Computed values

Task: estimate the DD-PBE0 result for BeCdO2 in I-42d (+2% uniaxial strain along [100], other dimensions held).
Answer: calculated smallest direct gap 3.211 eV

Task: estimate the LDA result for TeS in P63/mmc.
Answer: density of states within about 0.2 eV of the Fermi energy 0.607 states/eV per atom

Q: What does PBEsol give for Zn5CdSe6 in P31m?
A: The mean atomic volume is 23 Å³ per atom.

Q: What does HSE06 give for Cd2AgInS4 in Cm?
A: The calculated Eg is 1.3 eV.

Task: estimate the LDA result for CaAgSeCl in R-3m.
Answer: calculated Eg 1.5 eV

Task: estimate the r²SCAN result for Ni9CdIn2 in P-3m1.
Answer: density of states within about 0.4 eV of the Fermi energy 0.805 states/eV per atom, spin polarization near EF -55.61 % and largest atomic spin magnetic moment 0.426 μB

Task: estimate the MACE-MPA-0 (machine-learned potential) result for AgCd2GaSe4 in I-42m.
Answer: formation energy from the elements -0.6 eV per atom

Task: estimate the OFR2 result for Pt2AuZn3 in P4/mmm (under 1.5 GPa).
Answer: density of states within about 0.2 eV of the Fermi energy 0.259 states/eV per atom

Q: What does HSE06 give for Sc4SiSe3 in I4/mmm (+2% uniaxial deformation along [100])?
A: The mean atomic volume is 21 Å³ per atom.

Task: estimate the PBEsol result for WO3 in Pbcn (+1% uniaxial strain along [100]).
Answer: lowest zone-center optical phonon frequency (negative if imaginary) 16.01 cm^-1

Q: What does PBEsol give for Al3B2Sb5 in Imm2?
A: The lowest zone-center optical phonon frequency (negative if imaginary) is 42.52 cm^-1, the average lattice thermal conductivity at 300 K is 19.75 W/(m·K) and the isotopically pure lattice thermal conductivity κ_pure at 300 K, averaged over x, y and z is 20.33 W/(m·K).

Task: estimate the r²SCAN result for ordered Mg0.5Cd0.5S0.5Te0.5 in Pmm2 (-4.5% (001) biaxial strain).
Answer: mean atomic volume 28 Å³ per atom